Computed values

| Compound | Symmetry | Functional | Result |
|---|---|---|---|
| N$_{12}$P$_{6}$SZn$_{4}$ | I$\bar{4}$3m | r2SCAN meta-GGA | calculated min. direct gap 4.94 eV |
| CuInSe$_{2}$ containing 10^18 Zn atoms/cm³, grown at 450 °C, anion richness 0.8 (0 = anion-poor, 1 = anion-rich) and copper share 0.5 | - | VASP (PBEsol) | log10 of the hole concentration in cm⁻³ 20.55; acceptor binding energy 0.0386 eV; log10 concentration at the solubility limit (at./cm³) 21.05; supersaturation Δμ -0.440 eV |
| strontium orthostannate (Sr$_{2}$SnO$_{4}$) | Pbam | r2SCAN meta-GGA | density 5.73 g/cm³; signed distance to the hull of all other phases (positive above) 36 meV per atom; cohesion energy 5.21 eV/atom |
| Si–NH–Si dimer with H$_{3}$CO on the left and NH$_{2}$ on the right at −1% applied strain | - | VASP (PBE, half hole) | O 1s CLS 0.45 eV; Si(2p) core-electron binding energy shift at the right atom 1.02 eV |